[r2SCAN meta-GGA] YGe3 (No. 139): average DOS within approximately ±0.4 eV of the Fermi level = 0.396 states/eV per atom
[r2SCAN+rVV10] Hf2TaSnS8 (No. 156): average DOS within approximately ±0.4 eV of the Fermi level = 0.207 states/eV per atom, Voigt–Reuss–Hill shear modulus = 26.99 GPa, Hill Young's modulus E_H = 66.10 GPa, elastic stiffness c11 = 151.8 GPa, elastic stiffness c12 = 34.26 GPa, elastic stiffness c13 = 9.77 GPa
[BEEF-vdW] Ag3Mn3VS8 (No. 166), under biaxial strain of +0.75% in the (0001) plane: average DOS within approximately ±0.4 eV of the Fermi level = 0.516 states/eV per atom, spin polarisation near the Fermi level = 31.40 %, largest local spin magnetic moment μ_spin = 3.460 μB
[DFT-LDA] PtSn2Nb2S10 (No. 164): average DOS within approximately ±0.4 eV of the Fermi level = 0.272 states/eV per atom